First-principles data

formula, symmetry, method, result
Sr2Ni5Ge4, C2/m, DFT-r2SCAN, shear modulus G 36.7 GPa; E 93.3 GPa; Poisson coefficient 0.27; mass density 6.51 g/cc; B 66.6 GPa; AU 1.9
K4NiF6, R-3c, r2SCAN+U shifted to the HSE06 gap, n∞ 1.43; high-frequency dielectric constant 2.06; n at 589 nm 1.44; long-wavelength birefringence 0.006; optical anisotropy Δn (589 nm) 0.006; reciprocal dispersive power 90
Y8Si5As, I-4, DFT-r2SCAN, shortest Y–Si distance 2.87 Å; shortest Y–As distance 2.89 Å
CsLiAg2Cl4, I-42m, r2SCAN+rVV10 shifted to the HSE06 gap, direct optical absorption onset E_onset at 1 μm⁻¹ 4.10 eV; calculated optical absorption onset relative to Eg 0.90 eV; direct optical absorption onset E_onset at 10 μm⁻¹ 4.99 eV; direct-transition absorption coefficient α(589 nm) 0.00 per μm; limiting efficiency of a 0.5-micrometre-thick solar cell based on the direct absorption spectrum 0.0 %
K2Cu2NpTe4, C2/m, r2SCAN+rVV10, average QTAIM atomic volume of K 22.1 Å^3; average QTAIM atomic volume of Cu 15.9 Å^3; average QTAIM atomic volume of Np 21.8 Å^3; average QTAIM atomic volume of Te 42.2 Å^3
Na2YNpTe4, P2/m, r2SCAN+rVV10, calculated band-gap energy 1.05 eV
NTe2O7, Pnma, DFT-HSE06, largest absolute integrated magnetization in any O atomic sphere 0.22 Bohr magnetons
NaCo3(HAsO4)2(AsO4), C2/c, r2SCAN+U, mean atomic volume 11.1 Å³ per atom
C12H10N2O3, P-1, r2SCAN+rVV10, energy spacing of the two uppermost valence bands 0.34 eV
Ru2TaSn, I4/mmm, DFT-r2SCAN, enthalpy of formation -0.35 eV atom⁻¹
Li3Bi2PuSe6, C2/m, DFT-r2SCAN, Bi-site Vzz -1.28 ×10²¹ V/m²; asymmetry parameter η of the Bi EFG tensor 0.87; absolute value of eQV_zz/h at the bismuth nucleus 13.0 MHz; maximum bismuth nuclear quadrupole resonance (NQR) frequency 2.03 MHz
MgGa2HfO6, R3, DFT-r2SCAN, Mg-site Vzz 0.61 ×10²¹ V/m²; asymmetry parameter η of the Mg EFG tensor 0.00; absolute value of eQV_zz/h at the magnesium nucleus 2.92 MHz; maximum magnesium nuclear quadrupole resonance (NQR) frequency 0.876 MHz; Hf-site Vzz 18.4 ×10²¹ V/m²; asymmetry parameter η of the Hf EFG tensor 0.00